DFT results

We ran r2SCAN on YRu2Ga2B (#123) and found that its D(E_F) is 0.28 per eV per atom.

When Tl2NpTe2O8 (#2) is calculated with r²SCAN+U, the Tl 6s orbital occupancy per atom is 1.8, the thallium 6s band centre (filled states only, valence band top at zero) is -2.83 eV, the Tl 6p orbital occupancy per atom is 0.6, the thallium 6p band centre (filled states only, valence band top at zero) is -2.55 eV, the Np 6d orbital occupancy per atom is 1.7 and the neptunium 6d band centre (filled states only, valence band top at zero) is -3.89 eV.